{"compound": "Er3Cu3Sb4", "space_group": "I-43d", "method": "DFT (r2SCAN)", "mass density [g/cm³]": 9.15, "formation energy ΔEcp relative to the most competing phases [meV atom⁻¹]": 3}
{"compound": "double perovskite LiLa₂ReO₆", "method": "r2SCAN+rVV10", "mass density [g/cm³]": 7.66, "formation energy ΔEcp relative to the most competing phases [meV atom⁻¹]": 23, "cohesive energy per atom [eV atom⁻¹]": 6.43}
{"compound": "UGe₃", "space_group": "No. 12", "method": "DFT (r2SCAN)", "mass density [g/cm³]": 9.41, "cohesive energy per atom [eV atom⁻¹]": 4.47, "D(EF) [per eV per atom]": 0.554, "lab value": "UGe3 (Cu3Au type, Pm-3m): density = 10.245 g/cm³ (X-ray)"}
{"compound": "PuCo2B2", "space_group": "I4/mmm", "method": "DFT (r2SCAN)", "mass density [g/cm³]": 10.60, "formation energy ΔEcp relative to the most competing phases [meV atom⁻¹]": -24, "cohesive energy per atom [eV atom⁻¹]": 5.42, "D(EF) [per eV per atom]": 0.74}
{"compound": "Ti₄InN₂", "space_group": "No. 63", "method": "DFT (r2SCAN)", "mass density [g/cm³]": 5.99, "formation energy ΔEcp relative to the most competing phases [meV atom⁻¹]": 120, "cohesive energy per atom [eV atom⁻¹]": 5.58, "D(EF) [per eV per atom]": 0.46}
{"compound": "LiRh", "space_group": "No. 187", "method": "r2SCAN+rVV10", "mass density [g/cm³]": 7.02, "formation energy ΔEcp relative to the most competing phases [meV atom⁻¹]": -2, "cohesive energy per atom [eV atom⁻¹]": 3.85, "D(EF) [per eV per atom]": 0.53}
{"compound": "Al₂GeSe", "space_group": "No. 122", "method": "DFT (r2SCAN)", "mass density [g/cm³]": 3.61, "formation energy ΔEcp relative to the most competing phases [meV atom⁻¹]": 13, "cohesive energy per atom [eV atom⁻¹]": 3.84}
{"compound": "CaCuGe₃", "space_group": "No. 10", "method": "DFT (r2SCAN)", "mass density [g/cm³]": 5.55, "formation energy ΔEcp relative to the most competing phases [meV atom⁻¹]": 61, "cohesive energy per atom [eV atom⁻¹]": 3.84, "D(EF) [per eV per atom]": 0.27}
{"compound": "Mg₂Pd₄CdTl", "space_group": "No. 55", "method": "DFT (r2SCAN)", "mass density [g/cm³]": 9.69, "formation energy ΔEcp relative to the most competing phases [meV atom⁻¹]": 76, "cohesive energy per atom [eV atom⁻¹]": 3.34, "D(EF) [per eV per atom]": 0.38}
{"compound": "Ag₈Cd₄Sn₃ReSe₁₂S₄", "space_group": "No. 8", "method": "r2SCAN+rVV10", "mass density [g/cm³]": 5.80, "formation energy ΔEcp relative to the most competing phases [meV atom⁻¹]": 105, "cohesive energy per atom [eV atom⁻¹]": 3.25}
{"compound": "MnInAlSe₄", "space_group": "No. 82", "method": "DFT (r2SCAN)", "mass density [g/cm³]": 4.50, "formation energy ΔEcp relative to the most competing phases [meV atom⁻¹]": -3, "cohesive energy per atom [eV atom⁻¹]": 3.66}
{"compound": "BaLaCuTe₃", "space_group": "No. 62", "method": "DFT (r2SCAN)", "mass density [g/cm³]": 5.88, "formation energy ΔEcp relative to the most competing phases [meV atom⁻¹]": -18, "cohesive energy per atom [eV atom⁻¹]": 4.31}